Simulation summary

- ordered Hf0.5Zr0.5O2 [Pc], nearest-neighbor W_Hf–Mg_Hf pair, polar orthorhombic polymorph, (001) planes occupied alternately by hafnium and zirconium, defect with net charge -1, electron spin 1/2 and symmetry close to C1: HSE06 total spin population on the Hf atoms 0.01 electrons, total spin population on the Mg atoms 0.00 electrons, total spin population on the O atoms 0.21 electrons, total spin population on the W atoms 0.75 electrons, total spin population on the Zr atoms 0.03 electrons
- HfO2 [Pca21], interstitial O next to interstitial O, charge -1, spin 1/2, about C1 symmetry: PBEsol on HSE06 geometries (remark: this charge is never the stable one; the electron may be partly the host's own) total spin population on the Hf atoms 0.00 electrons, total spin population on the O atoms 0.99 electrons
- HfSiO4 [I41/amd], nearest-neighbor V_O–La_Hf pair, Q = -2, S = 1/2, point group ~Cs: HSE06 total spin population on the Hf atoms 0.42 electrons, total spin population on the La atoms 0.16 electrons, total spin population on the O atoms 0.25 electrons, total spin population on the Si atoms 0.16 electrons